Computed values

GaAl2B6 (space group No. 166) by LDA (remark: without LO-TO splitting) → top optical phonon 962 cm-1
Mn (space group No. 166), biaxial ε_∥ = +1%, (0001) plane by PET-OMAD-S (machine-learned potential) (remark: without LO-TO splitting) → top optical phonon 301 cm-1
Ga3InN3As (space group No. 8), biaxially strained by +3% in the (010) plane, cell otherwise fixed by r²SCAN (remark: without LO-TO splitting) → top optical phonon 559 cm-1
Fe2LaC2 (space group No. 139), biaxial ε_∥ = +3%, (001) plane by PBEsol (remark: without LO-TO splitting) → top optical phonon 596 cm-1
TiSi4C5 (space group No. 82) by PET-OMAD-S (machine-learned potential) (remark: without LO-TO splitting) → top optical phonon 794 cm-1
Pb2Cu2ScCa (space group No. 164) by r²SCAN (remark: without LO-TO splitting) → top optical phonon 209 cm-1
SnIrSe4 (space group No. 12) by vdW-DF-cx (remark: without LO-TO splitting) → top optical phonon 213 cm-1
CaF2-type Ga2Pt by PBEsol (remark: without LO-TO splitting) → top optical phonon 170 cm-1